First-principles data

Heusler TiAlRu<sub>2</sub>, Ag at the Ru position (AgRu), 1 out of 16 by DFT-PBE (remark: doubtful: the average over energy may be far from the value at the Fermi level itself, and can even change the other way) => density of states within about 0.4 eV of the Fermi energy 0.554 states/eV per atom
HfZrTi<sub>2</sub>Si<sub>4</sub> (space group P-1, #2), Ga at the Si position (GaSi) (next to 1 Hf, 2 Si, 4 Ti and 2 Zr), 1 out of 16 by r2SCAN+D3(BJ)-ATM => density of states within about 0.4 eV of the Fermi energy 0.350 states/eV per atom
iridium, neutral C in an interstitial position (C<sub>i</sub>), 27-atom simulation cell by DFT-PBE => density of states within about 0.4 eV of the Fermi energy 0.960 states/eV per atom
tr3-calcium disilicide, -1.2% biaxial strain in the (0001) plane by PBE+D3 (remark: doubtful) => density of states within about 0.4 eV of the Fermi energy 0.215 states/eV per atom
Li<sub>8</sub>In<sub>4</sub>AlGaAs<sub>2</sub> (space group C2/m, #12) by DFT-PBEsol => density of states within about 0.4 eV of the Fermi energy 0.291 states/eV per atom
Ti<sub>4</sub>AlSi<sub>3</sub> (space group I4/mmm, #139), Ta at the Ti position (TaTi), with 6.25% tantalum by DFT-PBE => density of states within about 0.4 eV of the Fermi energy 0.624 states/eV per atom
TiCrN<sub>2</sub> (space group P-6, #174) by RPBE => density of states within about 0.4 eV of the Fermi energy 0.414 states/eV per atom, spin polarisation near the Fermi level 13.11 %, largest local magnetic moment (spin contribution) 0.296 μ_B
Zr<sub>6</sub>CoAlSb (space group P-62m, #189) by DFT (LDA) => density of states within about 0.4 eV of the Fermi energy 0.939 states/eV per atom
Co3NiPd4 (space group R-3m) by DFT-PBEsol => density of states within about 0.4 eV of the Fermi energy 1.236 states/eV per atom, spin polarisation near the Fermi level -69.41 %, largest local magnetic moment (spin contribution) 1.916 μ_B, ΔE<sub>mix</sub> vs. R-3m CoPd and R-3m NiPd -0.284 meV per atom
WMoC<sub>2</sub> (space group Pmm2, #25), Nb at the Mo position (NbMo), with 12.5% niobium by DFT-PBE => density of states within about 0.4 eV of the Fermi energy 0.228 states/eV per atom
alpha-calcium metal by DFT (LDA) => density of states within about 0.4 eV of the Fermi energy 1.222 states/eV per atom, direction-averaged Drude plasma frequency 4.065 eV, ρ<sub>0λ</sub> averaged over transport directions 11.56 10⁻¹⁶ Ω m²
ZrTaB<sub>4</sub> (space group P6/mmm, #191), W at the Zr position (WZr), 1 out of 4 by DFT (LDA) => density of states within about 0.4 eV of the Fermi energy 0.281 states/eV per atom
Mg<sub>14</sub>SiBi (space group Amm2, #38), neutral Mg vacancy defect (VMg) (site 5 of 7), 32-atom simulation cell by DFT-PBE => density of states within about 0.4 eV of the Fermi energy 0.449 states/eV per atom
NbW<sub>3</sub>Se<sub>8</sub> (space group Pmm2, #25), P at the Se position (PSe) (site 1 of 4), with 12.5% phosphorus by LAK => density of states within about 0.4 eV of the Fermi energy 0.410 states/eV per atom
InSn (space group Pm-3m, #221), Zn at the In position (ZnIn), 1 out of 16 by DFT-PBEsol (remark: doubtful) => density of states within about 0.4 eV of the Fermi energy 0.447 states/eV per atom
Ti<sub>3</sub>Ta<sub>2</sub>Si<sub>3</sub> (space group Ama2, #40), Sc at the Ta position (ScTa) (15-fold site), with 12.5% scandium by r2SCAN+SOC => density of states within about 0.4 eV of the Fermi energy 0.645 states/eV per atom
Ti3NiSi4 (space group Pm), Ge substituting for Si (10-fold site), 12.5% Ge by DFT-PBEsol => density of states within about 0.4 eV of the Fermi energy 0.521 states/eV per atom
niobium(IV) pyrophosphate (space group Pa-3, #205), vanadium at the Nb position, 1 out of 4 by DFT-PBEsol (remark: doubtful) => density of states within about 0.4 eV of the Fermi energy 0.379 states/eV per atom, spin polarisation near the Fermi level 19.91 %, largest local magnetic moment (spin contribution) 2.047 μ_B
Li<sub>3</sub>TlSe<sub>3</sub> (space group Pm-3m, #221) by DFT (r2SCAN) (remark: doubtful) => density of states within about 0.4 eV of the Fermi energy 0.217 states/eV per atom
TaNbN<sub>2</sub> (space group Imm2, #44) by AM05 => density of states within about 0.4 eV of the Fermi energy 0.094 states/eV per atom
HfZrCN (space group P4/mmm, #123), neutral interstitial N (N<sub>i</sub>), 32-atom simulation cell by r2SCAN+SOC => density of states within about 0.4 eV of the Fermi energy 0.215 states/eV per atom
NbRu2Al (space group Fm-3m), neutral Nb-on-Al antisite, 32-atom cell by DFT (r2SCAN) (remark: doubtful) => density of states within about 0.4 eV of the Fermi energy 0.236 states/eV per atom
theta-tantalum mononitride (space group P-6m2, #187), neutral interstitial N (N<sub>i</sub>), 36-atom simulation cell by r2SCAN+SOC => density of states within about 0.4 eV of the Fermi energy 0.119 states/eV per atom
TiVMn2B2 (space group Fmm2) by revTPSS => density of states within about 0.4 eV of the Fermi energy 0.804 states/eV per atom, spin polarisation near the Fermi level 5.88 %, largest local magnetic moment (spin contribution) 0.619 μ_B
WMo2ReS8 (space group Pmm2) by optB88-vdW => density of states within about 0.4 eV of the Fermi energy 0.247 states/eV per atom
Ti<sub>2</sub>SiGe (space group Pmmm, #47), neutral Ti vacancy defect (VTi) (site 1 of 2), 32-atom simulation cell by DFT-PBE => density of states within about 0.4 eV of the Fermi energy 0.696 states/eV per atom
PdNiGe<sub>2</sub> (space group Pmn2<sub>1</sub>, #31), (100)-oriented surface, thickness t = 3.6 Å by DFT-PBE => density of states within about 0.4 eV of the Fermi energy 0.596 states/eV per atom
MoAl2 (space group Cmmm), Cd substituting for Al (site 2 of 3), 1 in 36 by DFT-PBE => density of states within about 0.4 eV of the Fermi energy 0.680 states/eV per atom
CoNi3GeSi3 (space group Pm), neutral Ge-on-Ni antisite (next to 2 Co, 2 Ge, 2 Ni and 4 Si), 32-atom cell by DFT-PBEsol => density of states within about 0.4 eV of the Fermi energy 0.343 states/eV per atom
Sr<sub>2</sub>Ni<sub>2</sub>SiGe (space group Pmm2, #25), As at the Ge position (AsGe), 1 out of 4 by DFT-PBEsol => density of states within about 0.4 eV of the Fermi energy 0.776 states/eV per atom
In<sub>4</sub>Sb<sub>3</sub>As (space group P3m1, #156) by DFT-PBEsol => density of states within about 0.4 eV of the Fermi energy 0.054 states/eV per atom
Ta<sub>4</sub>NbC<sub>5</sub> (space group C2/m, #12), W at the Ta position (WTa) (site 2 of 2), 1 out of 12 by DFT (r2SCAN) => density of states within about 0.4 eV of the Fermi energy 0.315 states/eV per atom